Calculated properties

a shorted capacitor of wurtzite Al0.67Sc0.33N (0001) between Pt(111) electrodes, 8 cation planes thick, ordered alloy with zigzag chains of the rarer cation, fcc Pt strained to fit the film, abrupt single-domain model, polarized from bottom to top, with one added H atom in the layer of cation plane 3 from the bottom, one per 55 Å², neutral cell, planes counted from the interface that the polarization points away from / r2SCAN+rVV10 (remark: not checked against measurements) / Fermi-level density of states of cation layer 7 0.0084 per eV per cation / Fermi-level density of states of cation layer 8 0.017 per eV per cation